{"formula": "SrCo2Al3", "sg": "Cmcm, no. 63", "xc": "DFT (r2SCAN)", "remark": "With all its spins parallel, the crystal lies 31 meV per spin above this order in r2SCAN, which is far more than in the model. So its spins don't follow the model, and none of these values can be relied on", "⟨μ_spin(Co)⟩ including induced moments [μ_B]": 1.28}
{"formula": "Ra2Cu(PO4)2", "sg": "C2/m, no. 12", "xc": "r2SCAN+U", "⟨μ_spin(Cu)⟩ including induced moments [μ_B]": 1}
{"formula": "Sr2Mn2O5", "sg": "Pbam, no. 55", "xc": "DFT (r2SCAN)", "⟨μ_spin(Mn)⟩ including induced moments [μ_B]": 3.86}
{"formula": "Co2V2O5(SeO3)2", "sg": "P2_1/m, no. 11", "xc": "r2SCAN+U", "⟨μ_spin(Co)⟩ including induced moments [μ_B]": 3}
{"formula": "MgAu(SeO3)2", "sg": "C2/m, no. 12", "xc": "DFT (r2SCAN)", "⟨μ_spin(Au)⟩ including induced moments [μ_B]": 1}
{"formula": "TiVSb", "sg": "Pmmn, no. 59", "xc": "DFT (r2SCAN)", "remark": "With all its spins parallel, the crystal lies 78 meV per spin above this order in r2SCAN, which is far less than in the model. So its spins don't follow the model, and none of these values can be relied on", "⟨μ_spin(V)⟩ including induced moments [μ_B]": 1.2}
{"formula": "perovskite GdVO3", "xc": "r2SCAN+U", "⟨μ_spin(Gd)⟩ including induced moments [μ_B]": 7, "⟨μ_spin(V)⟩ including induced moments [μ_B]": 2}
{"formula": "CaTi2O4", "sg": "I41/a", "xc": "r2SCAN+U", "⟨μ_spin(Ti)⟩ including induced moments [μ_B]": 1}
{"formula": "NbVO4", "sg": "C222_1, no. 20", "xc": "r2SCAN+U", "⟨μ_spin(V)⟩ including induced moments [μ_B]": 2}
{"formula": "La3Al2TiO9", "sg": "C2/m, no. 12", "xc": "r2SCAN+U", "⟨μ_spin(Ti)⟩ including induced moments [μ_B]": 1}
{"formula": "LaCo2Cu", "sg": "R-3m, no. 166", "xc": "DFT (r2SCAN)", "⟨μ_spin(Co)⟩ including induced moments [μ_B]": 1.15}
{"formula": "dichromium pentoxide", "sg": "Cmcm, no. 63", "xc": "DFT (r2SCAN)", "⟨μ_spin(Cr)⟩ including induced moments [μ_B]": 0.77}